Calculated properties

STaTe₃Zr (space group P3m1), under biaxial strain of -3% in the (0001) plane
functional: r2SCAN+D3(BJ)
remark: doubtful
energy relative to the unstrained cell: 16.46 meV/atom

Al₆As₆BiIn₂Sb (space group Cm), +1.5% shear deformation between [100] and [010]
functional: PBEsol
energy relative to the unstrained cell: 0.438 meV/atom
shear stress: 0.365 GPa

CoNi₅PdPt (space group P4/mmm), uniaxial [110] strain of +0.5%
functional: EAM (force field)
energy relative to the unstrained cell: 0.132 meV/atom
uniaxial stress, positive in tension: 0.727 GPa

Pb2CoTeO6 (space group R-3), +3.6% uniaxial strain along [0001]
functional: PET-OMat-S (machine-learned potential)
energy relative to the unstrained cell: 7.202 meV/atom
uniaxial stress, positive in tension: 4.383 GPa

B₂Mn₆Si (space group Immm), under biaxial strain of -1.6% in the (100) plane
functional: MACE-MPA-0 (machine-learned potential)
energy relative to the unstrained cell: 5.629 meV/atom
mean in-plane stress, positive in tension: -5.980 GPa

W2TiS5Te (space group Cm), -1% biaxial strain in the (001) plane
functional: rev-vdW-DF2
energy relative to the unstrained cell: 1.428 meV/atom
mean in-plane stress, positive in tension: -1.190 GPa

CoNi₃Pt₂Si₆ (space group P4mm), uniaxial [110] strain of -0.5%
functional: MACE-MPA-0 (machine-learned potential)
energy relative to the unstrained cell: 0.226 meV/atom
uniaxial stress, positive in tension: -1.153 GPa

anti-ReO3 Cu₃N, +1.8% shear deformation between [001] and [110]
functional: LDA
energy relative to the unstrained cell: 0.235 meV/atom
shear stress: 0.337 GPa